Calculated properties

## tetragonal Ge2LaPdSi in I4mm
PET-OMAD-S (machine-learned potential) results
ΔHf: -0.74 eV per atom

## orthorhombic beryllium zinc sulfide BeZnS2 in Pmc2_1, (010) surface, d_slab = 6.3 Å
HSE06 results
EA: 2.41 eV

## K3Na3BiSb in Cm
r2SCAN results
remark: doubtful: it includes the strain energy of another functional's geometry
ΔHf: -0.54 eV per atom

## trigonal Ba-La-Pd-Ga compound BaLaPd2Ga2 in P-3m1, (11-20) surface, d_slab = 6.8 Å
HSE06 results
remark: doubtful: it includes the strain energy of another functional's geometry
surface energy: 0.82 J/m^2

## trigonal Mg-Pd-Al compound Mg3Pd4Al2 in P-3m1, neutral Al-on-Pd antisite (Al_Pd) (8-fold site), supercell of 36 atoms
r²SCAN+SOC results
density of states within about 0.4 eV of the Fermi energy: 0.307 states/eV per atom

## orthorhombic MoSeTe in Pnnm, free-standing 2D crystal, 1-layer
rVV10 results
ΔHf: -0.28 eV per atom

## orthorhombic Ti-Nb-Sn compound Ti2NbSn in Ama2, neutral Sn-on-Ti antisite (Sn_Ti) (site 2 of 2), supercell of 32 atoms
r2SCAN results
mean outward displacement of first-shell atoms from the defect site: 0.043 Å
largest displacement magnitude among host-lattice atoms: 0.158 Å

## monoclinic BiCsKLaSe4 in P2/m
LAK results
ΔHf: -1.45 eV per atom

## monoclinic Nb-Mo-Ir-Al compound Nb2Mo4IrAl in Pm, neutral Nb-on-Ir antisite (Nb_Ir), supercell of 32 atoms
PBEsol results
density of states within about 0.4 eV of the Fermi energy: 0.898 states/eV per atom

## V-W-Cr compound V3W3Cr2, film, in (010) orientation,, film thickness ca. 8 Å, Miller indices {110} in the underlying tetragonal lattice, Ta substitution at the outermost V positions
HSE12s results
remark: doubtful
density of states within about 0.2 eV of the Fermi energy: 0.611 states/eV per atom

## Ag2GeSTe2 in Cmc21, (010) surface, 7.3 Å film
PBEsol results
surface energy: 0.16 J/m^2

## famatinite Cu3S4Sb, S-site Te (Te_S), on 1 of 16 sublattice sites
LDA results
density of states within about 0.4 eV of the Fermi energy: 0.328 states/eV per atom

## YSI in Pmmn, sheet, 1 layer
r²SCAN+D3(BJ)-ATM+SOC results
reciprocal of the direction-averaged inverse hole effective mass: 0.513 m_e

## tetragonal Rh-Pt-Ni compound RhPtNi2 in I-4m2, (100) surface, d_slab = 7.3 Å
PBEsol+DMFT results
maximum long-time d-shell magnetic moment in the paramagnetic phase: 0.594 Bohr magnetons
maximum equal-time d-shell moment: 1.289 Bohr magnetons
quasiparticle mass enhancement: 1.984

## hexagonal BaO3Ti in P6_3/mmc, O-site P (P_O) (site 1 of 2), on 1 of 18 sublattice sites
r2SCAN results
substitutional energy: 7.13 eV

## tetragonal Mo-Co-Al compound MoCo2Al in P4/mmm
LDA results
density of states within about 0.2 eV of the Fermi energy: 0.530 states/eV per atom
average Fermi velocity: 3.598 10⁵ m/s

## hexagonal AlC2SiTi4 in P-6m2
HSE06 results
density of states within about 0.4 eV of the Fermi energy: 0.302 states/eV per atom

## orthorhombic thallium manganese chloride TlMnCl3 in Pnma, (010) surface, d_slab = 3.8 Å
HSE06 results
largest local magnetic moment (spin contribution): 4.480 Bohr magnetons

## CdHgS2 in R-3m, (10-10) surface, 5.9 Å film
r2SCAN results
surface energy: 0.33 J/m^2

## tetragonal cesium zinc tin telluride Cs2ZnSnTe4 in I-42m
HSE06 results
ΔHf: -0.77 eV per atom

## tetragonal lanthanum osmium germanide LaOsGe3 in I4mm, (100) surface, d_slab = 8.8 Å
PBEsol results
work function φ: 4.27 eV

## tetragonal titanium tantalum germanide TiTaGe in I4/mmm, (001) surface, d_slab = 21.2 Å
HSE06 results
remark: doubtful: it includes the strain energy of another functional's geometry
surface energy: 1.63 J/m^2

## monoclinic La-Ru-Sn compound La3Ru2Sn7 in P2/m, Sn-site Sb (Sb_Sn) (site 3 of 4), on 1 of 14 sublattice sites
rev-vdW-DF2 results
remark: doubtful: it includes the strain energy of another functional's geometry
substitutional energy: -0.23 eV

## monoclinic calcium hafnium tantalum nitride Ca3Hf2TaN6 in C2/m, Hf-site Sn (Sn_Hf), on 1 of 6 sublattice sites
PBEsol results
remark: doubtful: it relaxed to a cell whose proportions differ from the given one's by over 8%
substitutional energy: 5.29 eV

## tetragonal BeLi2SiTe4 in I-4
HSE06 results
calculated largest Eg near the Fermi energy: 2.203 eV
calculated occupied-unoccupied gap: 2.203 eV

## cubic titanium manganese antimonide TiMn2Sb in Fm-3m, Sb-site Pb (Pb_Sb), on 1 of 8 sublattice sites
PBEsol results
unit-cell parameter a: 6.012 Å
⟨dNN⟩ (dopant site, 8-fold coordination): 2.645 Å
volume change per atom: 0.876 %

## lithium niobate-type MgO3Ti, Ti-site Ta (Ta_Ti), on 1 of 8 sublattice sites
LAK results
remark: doubtful: it includes the strain energy of another functional's geometry
substitutional energy: 1.44 eV

## triclinic Al3AsInSb3 in P1
LAK results
calculated largest Eg near the Fermi energy: 0.923 eV
calculated occupied-unoccupied gap: 0.923 eV

## tetragonal Pt-Ni compound Pt2Ni in I4/mmm, (001) surface, d_slab = 11.0 Å
HSE06 results
magnetization M: 0.58 μB per atom

## A15 V3Au in Pm-3n, Ti substituting for Au, 1 in 8
PBEsol results
density of states within about 0.4 eV of the Fermi energy: 1.296 states/eV per atom

## orthorhombic nickel silicide Ni5Si in Cmmm, (010) surface, d_slab = 5.1 Å
PBEsol results
surface energy: 2.62 J/m^2

## monoclinic BaCoO8Te2 in C2/m
r2SCAN results
largest local magnetic moment (spin contribution): 2.608 Bohr magnetons